formula	system	theory	remark	result
isolated neutral C–Mg atom pair	lowest-lying state found, rV(r)/(Z_1Z_2) in atomic units	scalar-relativistic r2SCAN	not checked against measurements	screening function (1.3 Å apart) 0.00919; screening function (1.4 Å apart) 0.00558; screening function (1.5 Å apart) 0.00253; screening function (1.6 Å apart) 0.000253; screening function (1.8 Å apart) -0.00255; screening function (2 Å apart) -0.00378
an isolated pair of neutral Ar and Zn atoms	lowest electronic state found, the interaction energy over the bare nuclei's repulsion	scalar-relativistic r2SCAN	not checked against measurements	screening function (0.5 Å apart) 0.0673; screening function (0.6 Å apart) 0.0436; screening function (0.7 Å apart) 0.0286; screening function (0.8 Å apart) 0.0197; screening function (0.9 Å apart) 0.0141; screening function (1 Å apart) 0.0104
isolated neutral Co–Cs atom pair	lowest-lying state found, rV(r)/(Z_1Z_2) in atomic units	scalar-relativistic r2SCAN	not checked against measurements	screening function (0.3 Å apart) 0.127; screening function (0.35 Å apart) 0.0996; screening function (0.4 Å apart) 0.0798; screening function (0.45 Å apart) 0.0639; screening function (0.5 Å apart) 0.0506; screening function (0.6 Å apart) 0.0328
isolated neutral N–Ta atom pair	lowest-lying state found, rV(r)/(Z_1Z_2) in atomic units	scalar-relativistic r2SCAN	not checked against measurements	screening function (0.5 Å apart) 0.0517; screening function (0.6 Å apart) 0.0341; screening function (0.7 Å apart) 0.0223
isolated neutral H–Hf atom pair	lowest-lying state found, rV(r)/(Z_1Z_2) in atomic units	scalar-relativistic r2SCAN	not checked against measurements	screening function (0.07 Å apart) 0.534; screening function (0.1 Å apart) 0.435; screening function (0.125 Å apart) 0.374; screening function (0.15 Å apart) 0.323; screening function (0.2 Å apart) 0.241; screening function (0.25 Å apart) 0.182
an isolated pair of neutral C and Kr atoms	lowest electronic state found, the interaction energy over the bare nuclei's repulsion	scalar-relativistic r2SCAN	not checked against measurements	screening function (0.9 Å apart) 0.0208; screening function (1 Å apart) 0.0143; screening function (1.1 Å apart) 0.00978; screening function (1.2 Å apart) 0.00663; screening function (1.3 Å apart) 0.00448; screening function (1.4 Å apart) 0.00302
an isolated pair of neutral Cu and Rh atoms	lowest electronic state found, the interaction energy over the bare nuclei's repulsion	scalar-relativistic r2SCAN	not checked against measurements	screening function (0.7 Å apart) 0.0215; screening function (0.8 Å apart) 0.0143; screening function (0.9 Å apart) 0.00974; screening function (1 Å apart) 0.00668; screening function (1.1 Å apart) 0.00453; screening function (1.2 Å apart) 0.00303
isolated neutral Ca–Zr atom pair	lowest-lying state found, rV(r)/(Z_1Z_2) in atomic units	scalar-relativistic r2SCAN	not checked against measurements; r2SCAN's free Zr atom has a configuration that isn't the lowest in CCSD(T)	screening function (1 Å apart) 0.0113; screening function (1.1 Å apart) 0.00822; screening function (1.2 Å apart) 0.00593; screening function (1.3 Å apart) 0.00429; screening function (1.4 Å apart) 0.00308; screening function (1.5 Å apart) 0.00218
an isolated pair of neutral Pd and Tl atoms	lowest electronic state found, the interaction energy over the bare nuclei's repulsion	scalar-relativistic r2SCAN	not checked against measurements; lacks spin-orbit coupling, which matters here	screening function (1.1 Å apart) 0.00408; screening function (1.2 Å apart) 0.00290; screening function (1.3 Å apart) 0.00206; screening function (1.4 Å apart) 0.00144; screening function (1.5 Å apart) 0.000976; screening function (1.6 Å apart) 0.000641
isolated neutral Tc–Ba atom pair	lowest-lying state found, rV(r)/(Z_1Z_2) in atomic units	scalar-relativistic r2SCAN	not checked against measurements	screening function (0.35 Å apart) 0.0901; screening function (0.4 Å apart) 0.0711; screening function (0.45 Å apart) 0.0577; screening function (0.5 Å apart) 0.0475; screening function (0.6 Å apart) 0.0324; screening function (0.7 Å apart) 0.0218
isolated neutral Mn–Ag atom pair	lowest-lying state found, rV(r)/(Z_1Z_2) in atomic units	scalar-relativistic r2SCAN	not checked against measurements	screening function (1.2 Å apart) 0.00387; screening function (1.3 Å apart) 0.00272; screening function (1.4 Å apart) 0.00191; screening function (1.5 Å apart) 0.00133; screening function (1.6 Å apart) 0.000874; screening function (1.8 Å apart) 0.000312
isolated neutral Ca–Os atom pair	lowest-lying state found, rV(r)/(Z_1Z_2) in atomic units	scalar-relativistic r2SCAN	not checked against measurements; lacks spin-orbit coupling, which matters here	screening function (1.6 Å apart) 0.000377; screening function (1.8 Å apart) 2.85e-05; screening function (2 Å apart) -0.000115; screening function (2.2 Å apart) -0.000182
isolated neutral Li–Cs atom pair	lowest-lying state found, rV(r)/(Z_1Z_2) in atomic units	scalar-relativistic r2SCAN	not checked against measurements	screening function (1.4 Å apart) 0.00797; screening function (1.5 Å apart) 0.00622; screening function (1.6 Å apart) 0.00486; screening function (1.8 Å apart) 0.00303; screening function (2 Å apart) 0.00200; screening function (2.2 Å apart) 0.00140
an isolated pair of neutral Mn and Rh atoms	lowest electronic state found, the interaction energy over the bare nuclei's repulsion	scalar-relativistic r2SCAN	not checked against measurements	screening function (1.2 Å apart) 0.00275; screening function (1.3 Å apart) 0.00172; screening function (1.4 Å apart) 0.00105; screening function (1.5 Å apart) 0.000583; screening function (1.6 Å apart) 0.000250; screening function (1.8 Å apart) -0.000101
isolated neutral Sc–Zn atom pair	lowest-lying state found, rV(r)/(Z_1Z_2) in atomic units	scalar-relativistic r2SCAN	not checked against measurements	screening function (1.8 Å apart) 0.000712; screening function (2 Å apart) 0.000320; screening function (2.2 Å apart) 9.49e-05; screening function (2.4 Å apart) -2.06e-05; screening function (2.6 Å apart) -6.51e-05
isolated neutral Ca–Ti atom pair	lowest-lying state found, rV(r)/(Z_1Z_2) in atomic units	scalar-relativistic r2SCAN	not checked against measurements; r2SCAN's free Ti atom has a configuration that isn't the lowest in CCSD(T)	screening function (1.4 Å apart) 0.00331; screening function (1.5 Å apart) 0.00229; screening function (1.6 Å apart) 0.00158; screening function (1.8 Å apart) 0.000692; screening function (2 Å apart) 0.000245; screening function (2.2 Å apart) -4.52e-06
isolated neutral B–O atom pair	lowest-lying state found, rV(r)/(Z_1Z_2) in atomic units	scalar-relativistic r2SCAN	not checked against measurements	screening function (0.25 Å apart) 0.273; screening function (0.3 Å apart) 0.220; screening function (0.35 Å apart) 0.182; screening function (0.4 Å apart) 0.154; screening function (0.45 Å apart) 0.131; screening function (0.5 Å apart) 0.110
isolated neutral Tc–Bi atom pair	lowest-lying state found, rV(r)/(Z_1Z_2) in atomic units	scalar-relativistic r2SCAN	not checked against measurements; r2SCAN's free Tc atom has a configuration that isn't the lowest in CCSD(T); lacks spin-orbit coupling, which matters here	screening function (1.2 Å apart) 0.00312; screening function (1.3 Å apart) 0.00226; screening function (1.4 Å apart) 0.00162; screening function (1.5 Å apart) 0.00116; screening function (1.6 Å apart) 0.000799; screening function (1.8 Å apart) 0.000336
isolated neutral Ne–P atom pair	lowest-lying state found, rV(r)/(Z_1Z_2) in atomic units	scalar-relativistic r2SCAN	not checked against measurements	screening function (2.4 Å apart) 0.000471; screening function (2.6 Å apart) 0.000251; screening function (2.8 Å apart) 0.000126; screening function (3 Å apart) 5.74e-05
isolated neutral S–Ar atom pair	lowest-lying state found, rV(r)/(Z_1Z_2) in atomic units	scalar-relativistic r2SCAN	not checked against measurements	screening function (0.15 Å apart) 0.370; screening function (0.2 Å apart) 0.283; screening function (0.25 Å apart) 0.224; screening function (0.3 Å apart) 0.185; screening function (0.35 Å apart) 0.153; screening function (0.4 Å apart) 0.124
isolated neutral Sr–Sn atom pair	lowest-lying state found, rV(r)/(Z_1Z_2) in atomic units	scalar-relativistic r2SCAN	not checked against measurements	screening function (0.3 Å apart) 0.122; screening function (0.35 Å apart) 0.0979; screening function (0.4 Å apart) 0.0778; screening function (0.45 Å apart) 0.0620; screening function (0.5 Å apart) 0.0505; screening function (0.6 Å apart) 0.0350
isolated neutral Cl–Ag atom pair	lowest-lying state found, rV(r)/(Z_1Z_2) in atomic units	scalar-relativistic r2SCAN	not checked against measurements	screening function (1.2 Å apart) 0.00460; screening function (1.3 Å apart) 0.00314; screening function (1.4 Å apart) 0.00206; screening function (1.5 Å apart) 0.00126; screening function (1.6 Å apart) 0.000669; screening function (1.8 Å apart) -7.54e-05
an isolated pair of neutral Sc and Ir atoms	lowest electronic state found, the interaction energy over the bare nuclei's repulsion	scalar-relativistic r2SCAN	not checked against measurements; lacks spin-orbit coupling, which matters here	screening function (1 Å apart) 0.00572; screening function (1.1 Å apart) 0.00373; screening function (1.2 Å apart) 0.00235; screening function (1.3 Å apart) 0.00138; screening function (1.4 Å apart) 0.000712; screening function (1.5 Å apart) 0.000256
isolated neutral Li–Si atom pair	lowest-lying state found, rV(r)/(Z_1Z_2) in atomic units	scalar-relativistic r2SCAN	not checked against measurements	screening function (1.2 Å apart) 0.0166; screening function (1.3 Å apart) 0.0131; screening function (1.4 Å apart) 0.00994; screening function (1.5 Å apart) 0.00627; screening function (1.6 Å apart) 0.00307; screening function (1.8 Å apart) -0.00186